First-principles data

When an O atom (bonded to 1 In and 2 Ga; 2.72 Å from the defect) at an O vacancy (charge 0; the missing O was bonded to 3 In and 1 Ga; nearest metals In at 1.5 Å, In at 2.1 Å, In at 2.4 Å, Ga at 2.8 Å and In at 3.7 Å) in amorphous InGaZnO4 (cooled at 270 K/ps) is calculated with HSE06 on r2SCAN geometries (remark: such values missed their lab check; a learned potential made the glass), the ¹⁷O QCC (C_Q) is 6.50 MHz. When an O atom (bonded to 3 In; to 2 In and 1 Zn without the defect; 3.53 Å from the defect) at an O vacancy (charge +2; the missing O was bonded to 1 In and 3 Zn; nearest metals Zn at 1.8 Å, Zn at 2.7 Å, In at 3.1 Å, Zn at 3.5 Å and Ga at 3.6 Å) in amorphous In-Ga-Zn-O (In:Ga:Zn = 2:1:2) is calculated with HSE06 on r2SCAN geometries (remark: such values missed their lab check; a learned potential made the glass; includes a lasting rearrangement of the glass; the sign means little, as η is near 1), the ¹⁷O QCC (C_Q) is -4.89 MHz. We ran HSE06 on r2SCAN geometries on an O atom (bonded to 1 Ga and 2 Zn; to 2 Ga and 2 Zn without the defect; 2.70 Å from the defect) at an O vacancy holding two H (charge 0; as two H on metals; the missing O was bonded to 2 Ga and 1 Zn; nearest metals Ga at 1.8 Å, Zn at 2.0 Å, Zn at 2.5 Å, Zn at 2.6 Å and Zn at 3.5 Å) in amorphous Ga-Zn-O with Ga:Zn = 1:2 (remark: such values missed their lab check; a learned potential made the glass; includes a lasting rearrangement of the glass; the sign means little, as η is near 1) and found that its ¹⁷O QCC (C_Q) is 4.45 MHz. We ran HSE06 on r2SCAN geometries on an O atom (bonded to 1 In and 2 Ga; 3.51 Å from the defect) at an O vacancy holding one H (charge -1; as H on metal; the missing O was bonded to 1 In and 2 Ga; nearest metals In at 1.5 Å, Ga at 1.7 Å, Ga at 2.7 Å, Ga at 3.5 Å and In at 3.7 Å) in amorphous In-Ga-O with In:Ga = 1:1 (remark: such values missed their lab check; a learned potential made the glass; metals trap two of the electrons, and in HSE06 such forms are almost never as stable as charge +1) and found that its ¹⁷O QCC (C_Q) is 4.82 MHz.